The (10-12) surface plane of Mg2HgO3 (P-3m1, trigonal) was studied in r2SCAN, where its ionization potential equals 5.15 eV.
The (100) surface plane of ZrVF6 (Fm-3m, cubic) was studied in r2SCAN, where its ionization potential equals 4.70 eV.
Within r2SCAN, Y4BSe3 (Cmmm, orthorhombic) is found to have a volume of 23.1 Å³/atom.
BaSiO3 (P212121, orthorhombic) was studied in r2SCAN, where its lattice thermal conductivity in r2SCAN at 300 K in the best direction equals 2.41 W/(m K).
Within r2SCAN+rVV10, AgIn2PSe2 (I-4m2) is found to have a shear modulus of 17 GPa and a Young's modulus of 46 GPa.
triclinic La2W2O9 was studied in r2SCAN, where its magnetic moment equals 0.00 μB/atom.
Ba4Nb2O9 (P63/m) was studied in r2SCAN, where its formation energy equals -3.15 eV/atom.
Ag2CuTaTe4 (P-42m, tetragonal) was studied in r2SCAN+rVV10, where its formation energy equals -0.25 eV/atom.
Within r2SCAN, Y4C2Cl5 (C2/m, monoclinic) (NSP calculation) is found to have a density of 3.77 g/cm³, a cohesive energy of 5.34 eV/atom and a states at Fermi level of 0.157 per eV per atom.
Sr2CdSbP (Cmc21) was studied in HSE06, where its calculated band gap equals 1.03 eV.
K2NaInSb2 (Cmce, orthorhombic) was studied in r2SCAN+rVV10, where its calculated Kane energy of the transition across the least direct gap equals 2.11 eV.
Within r2SCAN, LaTe3 (Cmcm, orthorhombic) is found to have a spin polarisation of the current, negative for the minority spin of 0.00 %, a lowest plasma frequency of any direction of 0.43 eV, a highest plasma frequency of any direction of 6.99 eV, a resistivity times mean free path of 22.1 10⁻¹⁶ Ω m², a resistivity times mean free path, along the best axis of 14.7 10⁻¹⁶ Ω m² and a root-mean-square Fermi velocity of 14.44 10⁵ m/s.